Computed values

Within DFT-PBEsol, CdTe (space group F-43m) (in compression along [111], other stresses relaxed) is found to have a true stress in compression at 12% strain of 5.20 GPa, a true stress in compression at 14% strain of 5.87 GPa, a true stress in compression at 16% strain of 6.45 GPa, a true stress in compression at 18% strain of 7.01 GPa, a true stress in compression at 20% strain of 7.46 GPa and a true stress in compression at 22% strain of 7.88 GPa.